First-principles data

r²SCAN+SOC predicts that a neutral Sr vacancy (VSr) (next to 5 Ga and 3 Pd) in Sr-Pd-Ga compound Sr3PdGa3 in P-1, no. 2 (28-atom supercell, referenced to the pure elements) (remark: doubtful: it includes the strain energy of another functional's geometry) has a defect formation energy of 2.2 eV. r2SCAN meta-GGA predicts that a neutral Bi antisite on the Y site (BiY) (site 1 of 2) in Y-Sn-Bi compound Y8Sn5Bi in I-4, no. 82 (28-atom supercell, referenced to the pure elements) has a defect formation energy of 1.8 eV. DFT-LDA gives a neutral Nb vacancy (VNb) (next to 9 Co, 3 Cu, 3 Nb and 1 Ti) in Ti-Nb-Co-Cu compound TiNb3Co7Cu in Cm, no. 8 (36-atom supercell, referenced to the pure elements) (remark: doubtful: it includes the strain energy of another functional's geometry) a defect formation energy of 2.5 eV. r²SCAN+rVV10 predicts that a neutral Al antisite on the Pt site (AlPt) in Pt-Ni-Al compound PtNi3Al4 in I4/mmm, no. 139 (32-atom supercell, referenced to the pure elements) has a defect formation energy of 2.4 eV. BEEF-vdW predicts that a neutral Zn vacancy (VZn) in Y-Au-Zn compound Y4Au3Zn in P4/mmm, no. 123 (32-atom supercell, referenced to the pure elements) (remark: doubtful: it includes the strain energy of another functional's geometry) has a defect formation energy of 1.4 eV. r2SCAN meta-GGA gives a neutral S vacancy (Vac_S) (site 1 of 3) in barium vanadium sulfide (Ba2VS4) in P21/m, no. 11 (28-atom supercell, referenced to the pure elements) a defect formation energy of 3.2 eV. r2SCAN meta-GGA gives a neutral Pd vacancy (Vac_Pd) (site 1 of 4) in Nb-V-Pd compound Nb2VPd9 in P4/mmm, no. 123 (24-atom supercell, referenced to the pure elements) (remark: doubtful) a defect formation energy of 2.1 eV. HSE06 hybrid DFT gives a neutral Ti vacancy (VTi) in Ti4GeSi in P4/mcc, no. 124 (24-atom supercell, referenced to the pure elements) (remark: doubtful: it includes the strain energy of another functional's geometry) a defect formation energy of 4.2 eV. r²SCAN+D3(BJ) predicts that a neutral P antisite on the As site (PAs) (site 3 of 4) in InGa5P2As4 in Pmm2, no. 25 (24-atom supercell, referenced to the pure elements) (remark: doubtful: it includes the strain energy of another functional's geometry) has a defect formation energy of -0.1 eV. GGA-PBEsol predicts that a neutral N vacancy (next to 2 Ti and 4 Zr) in Zr2Ti2VN5 in I4mm (50-atom cell, from the pure elements) has a defect formation energy of 2.8 eV. MACE-MPA-0+D3(BJ) (machine-learned potential) predicts that a neutral I vacancy (VI) in HfTeHI in R3m, no. 160 (28-atom supercell, referenced to the pure elements) has a defect formation energy of 3.0 eV. r2SCAN meta-GGA gives a neutral Se vacancy (VSe) (next to 3 Cr and 1 Cu) in copper chromium selenide (CuCr5Se8) in I-4m2, no. 119 (28-atom supercell, referenced to the pure elements) a defect formation energy of 2.4 eV. HSE06 hybrid DFT gives a neutral Ge vacancy (VGe) (site 1 of 2) in Ge2HfTiO6 in R3m, no. 160 (40-atom supercell, referenced to the pure elements) (remark: doubtful: it includes the strain energy of another functional's geometry) a defect formation energy of 3.1 eV. r2SCAN meta-GGA predicts that a neutral Y vacancy (VY) (next to 12 Pt and 4 Y) in Ca-Y-Pt compound CaY3Pt8 in P3m1, no. 156 (36-atom supercell, referenced to the pure elements) has a defect formation energy of 2.3 eV. LAK predicts that a neutral Cr vacancy in TiCrC2 in P63/mmc (32-atom cell, from the pure elements) (remark: doubtful: it includes the strain energy of another functional's geometry) has a defect formation energy of 4.2 eV. rVV10 predicts that a neutral Te vacancy (VTe) (site 2 of 3) in HfPt3Se5Te3 in P3m1, no. 156 (36-atom supercell, referenced to the pure elements) has a defect formation energy of 2.7 eV.